DFT results

Formula & Symmetry & System & Method & Result \\
\hline
AgNi$_{2}$Pt$_{4}$ & Imm2, no. 44 & - & EAM (force field) & lowest zone-center optical phonon frequency (negative if imaginary) 41.81 cm^-1 \\
Au$_{2}$FeNi & P4mm, no. 99 & - & PET-OMat-S (machine-learned potential) & average volume per atom 15 A^3/atom \\
C$_{4}$MoNb$_{2}$Ta & Cm, no. 8 & - & PET-OMat-S (machine-learned potential) & formation energy -0.4 eV per atom \\
Co$_{2}$Se$_{3}$ & P2$_{1}$/m, no. 11 & +1% [001] uniaxial strain & DFT-PBEsol & N(E) within ~0.2 eV of E$_{F}$ 0.683 states/eV per atom; E(ε) − E(0) 0.421 meV atom⁻¹; uniaxial stress (tension positive) 0.840 GPa \\